Simulation summary

Formula	Symmetry	System	Functional	Remark	Result
SrCuAs	P6$_{3}$/mmc	-	r²SCAN	-	root-mean-square displacement of Sr along one axis at 0 K 0.043 Å; root-mean-square displacement of Cu along one axis at 0 K 0.047 Å; root-mean-square displacement of As along one axis at 0 K 0.042 Å
CaCu$_{2}$O$_{3}$	Pmmn	-	PBEsol+U	-	optical permittivity ε$_{opt}$ 7.89; ionic contribution to the dielectric constant 6.08; refraction index 2.81; Δn 1.666; reflectance R (hν < E$_{g}$) 0.226; clamped-ion polarisability 11.9 Å³ per formula unit
NbOBr$_{3}$	P$\bar{4}$2$_{1}$m	free carriers (electrons)	HSE06 + SOC	The electrons are so heavy that they may hop rather than move in bands, which the calculation assumes	Seebeck coefficient α for a doping density of 1e+18/cm³ at 600 K -744 uV/K; Seebeck coefficient α for a doping density of 1e+19/cm³ at 600 K -546 uV/K; Seebeck coefficient α for a doping density of 1e+20/cm³ at 600 K -349 uV/K; Seebeck coefficient α for a doping density of 1e+21/cm³ at 600 K -160 uV/K
PtSi$_{3}$P$_{2}$	P1	-	r²SCAN	-	powder d$_{eff}$ 59.9 pm/V; max. d$_{SHG}$ (all polarizations parallel) 130 pm/V; Miller coefficient 0.017 pm/V
R-Nb$_{2}$O$_{5}$	-	temperature: 600 K	r²SCAN	-	cubic anharmonic force as a percentage of the harmonic force at classical thermal displacements 20; percentage of the inverse lifetime of heat-carrying phonons due to four-phonon collisions 16; off-diagonal contribution to lattice thermal conductivity in percent 13
alpha-PbO2-type GeO2	Pbcn	at 600 K	r²SCAN	-	upper cut-off frequency enclosing 50% of the integrated spectral thermal conductivity κ(ω) for 100 nm grains 149 cm-1; upper cut-off frequency enclosing 90% of the integrated spectral thermal conductivity κ(ω) for 100 nm grains 418 cm-1
BaFeIrO6	P312	-	r²SCAN+U	-	magnetic moment per atom 0.00 μ_B/atom
ScCuGe	P$\bar{6}$2m	-	r²SCAN	-	scandium phonon band centre 214 cm-1; copper phonon band centre 140 cm-1; germanium phonon band centre 180 cm-1
MgIn$_{2}$Se$_{2}$S$_{2}$	R$\bar{3}$m	-	r²SCAN and r²SCAN+rVV10	-	optical permittivity ε$_{opt}$ 5.78; ionic contribution to the dielectric constant 4.45; refraction index 2.40; Δn 0.018; reflectance R (hν < E$_{g}$) 0.170; clamped-ion polarisability 26.2 Å³ per formula unit
Sr$_{3}$SnSe$_{4}$	Pmm2	-	r²SCAN+rVV10	-	computed minimum direct band gap 0.91 eV; computed band-gap energy (incl. SOC) 0.85 eV
BaO	P6$_{3}$/mmc	-	r²SCAN+rVV10 and r²SCAN	-	electron Fröhlich coupling constant 2.49; e⁻ polaron binding energy 123 meV; electron polaron mass 0.68 m_e; effective LO phonon energy ħω_LO 48 meV
BaZnBi$_{2}$	I4/mmm	-	HSE06 + SOC	-	thermopower S (undoped, a direction, 300 K) 43 uV/K; thermopower S (undoped, a direction, 600 K) 19 uV/K; thermopower S (undoped, a direction, 900 K) -5 uV/K; undoped thermopower at 300 K with ∇T along c -58 uV/K; undoped thermopower at 600 K with ∇T along c -50 uV/K; undoped thermopower at 900 K with ∇T along c -22 uV/K
Sc$_{3}$NiC$_{4}$	Immm	-	r²SCAN	-	r.m.s. amplitude of vibration of scandium parallel to the a axis at 298 K 0.058 Å; rms displacement u$_{rms}$ of Sc along [010] at T = 298 K 0.055 Å; rms displacement of Sc along c at 298 K 0.059 Å; r.m.s. amplitude of vibration of nickel parallel to the a axis at 298 K 0.063 Å; rms displacement u$_{rms}$ of Ni along [010] at T = 298 K 0.054 Å; rms displacement of Ni along c at 298 K 0.055 Å
Ba2MgBi2	Cmc21	-	r²SCAN+rVV10 and r²SCAN	-	effective LO phonon energy ħω_LO 16 meV
SrLaAgSeS$_{2}$	Cmcm	free holes	HSE06 + SOC	-	Seebeck coefficient α for a doping density of 1e+18/cm³ at 600 K 653 uV/K; Seebeck coefficient α for a doping density of 1e+19/cm³ at 600 K 455 uV/K; Seebeck coefficient α for a doping density of 1e+20/cm³ at 600 K 266 uV/K; Seebeck coefficient α for a doping density of 1e+21/cm³ at 600 K 108 uV/K
LaTiNbO$_{6}$	C2	Ti 2p core level, reference: titanium, in space group 194	r²SCAN	-	BE relative to the VBM 455.06 eV; core-level binding energy shift 1.26 eV; initial-state term of the binding energy shift ΔE$_{B}$ -0.65 eV; final-state contribution to the core-level shift 1.91 eV
Rb$_{2}$USi$_{4}$O$_{12}$	P$\bar{1}$	-	r²SCAN	without LO-TO splitting	highest optical phonon frequency at Γ 1174 cm-1
NaAuO$_{2}$	Cmcm	free carriers (electrons)	HSE06 + SOC	-	peak τ-scaled power factor σS²/τ at 300 K 11 ×10¹⁰ W/(m K² s); peak τ-scaled power factor σS²/τ at 600 K 30 ×10¹⁰ W/(m K² s); peak τ-scaled power factor σS²/τ at 900 K 54 ×10¹⁰ W/(m K² s)
ordered Ba$_{0.5}$Sr$_{0.5}$Ga$_{2}$O$_{4}$	Imm2	-	r²SCAN	-	elastic stiffness C11 136 GPa; elastic stiffness C12 53.9 GPa; elastic stiffness C13 48.5 GPa; elastic stiffness C22 171 GPa; elastic stiffness C23 70.1 GPa; elastic stiffness C33 139 GPa
Ba$_{3}$BPS$_{7}$	Pnma	-	r²SCAN+rVV10 and r²SCAN	-	electron Fröhlich coupling constant 3.08; e⁻ polaron binding energy 72 meV; electron polaron mass 1.7 m_e; effective LO phonon energy ħω_LO 22 meV
Sr3Ga3Ge2SbO14	P321	-	r²SCAN	-	V/N 13.6 Å³ per atom
Sr3Cu2Sc2O5S2	I4/mmm	electrons	r²SCAN + SOC	-	Seebeck coefficient α for a doping density of 1e+18/cm³ at 300 K -381 uV/K; Seebeck coefficient α for a doping density of 1e+19/cm³ at 300 K -193 uV/K; Seebeck coefficient α for a doping density of 1e+20/cm³ at 300 K -61 uV/K
BaSn$_{2}$F$_{6}$	C2/c	-	r²SCAN	-	V/N 18.4 Å³ per atom
Sb$_{2}$TeS$_{2}$	R$\bar{3}$m	free carriers (electrons)	HSE06 + SOC	-	peak τ-scaled power factor σS²/τ at 300 K 15 ×10¹⁰ W/(m K² s); peak τ-scaled power factor σS²/τ at 600 K 37 ×10¹⁰ W/(m K² s); peak τ-scaled power factor σS²/τ at 900 K 69 ×10¹⁰ W/(m K² s)
NiBSe$_{3}$	C2/m	-	r²SCAN+rVV10	-	nickel phonon band centre 248 cm-1; boron phonon band centre 593 cm-1; selenium phonon band centre 171 cm-1
NaCrGe$_{2}$O$_{6}$ pyroxene	-	-	r²SCAN+U and HSE06	-	frequency ω of the strongest infrared-active mode 720 cm-1; intensity of the strongest infrared line 1203 km/mol; summed IR intensity ΣI_IR 6530 km/mol; wavenumber of the highest-lying longitudinal polar phonon 954 cm-1
RbCa2Nb3O10	P4/mmm	electrons	HSE06 + SOC	-	Seebeck coefficient α for a doping density of 1e+18/cm³ at 900 K -560 uV/K; Seebeck coefficient α for a doping density of 1e+19/cm³ at 900 K -363 uV/K; Seebeck coefficient α for a doping density of 1e+20/cm³ at 900 K -183 uV/K; Seebeck coefficient α for a doping density of 1e+21/cm³ at 900 K -60 uV/K
CdGaSbTe	R3m	-	r²SCAN+rVV10 and r²SCAN	signs depend on the cell's orientation	piezoelectric strain constant d15 3.2 pC/N; piezoelectric strain constant d22 1.2 pC/N; piezoelectric strain constant d31 -0.2 pC/N; piezoelectric strain constant d33 -0.7 pC/N
Mo$_{2}$Ga$_{2}$C	P6$_{3}$/mmc	-	r²SCAN	-	axial thermal expansivity (1/a)(da/dT) at 300 K 8.8 ppm/K; linear thermal expansion coefficient α$_{b}$ at 300 K 8.8 ppm/K; linear thermal expansion coefficient along the c axis at 300 K 5.6 ppm/K
Na$_{3}$POS$_{3}$	Cmc2$_{1}$	-	r²SCAN	signs depend on the cell's orientation	piezoelectric strain constant d15 7.8 pC/N; piezoelectric strain constant d24 10.5 pC/N; piezoelectric strain constant d31 5.2 pC/N; piezoelectric strain constant d32 4.0 pC/N; piezoelectric strain constant d33 -9.1 pC/N
DyNi4B	P6/mmm	-	r²SCAN	-	median phonon energy weighted by contribution to the resistivity at 77 K 14 meV
SrPtIn	Pnma	-	r²SCAN	-	r.m.s. amplitude of vibration of indium parallel to the a axis at 298 K 0.098 Å; rms displacement u$_{rms}$ of In along [010] at T = 298 K 0.096 Å; rms displacement of In along c at 298 K 0.092 Å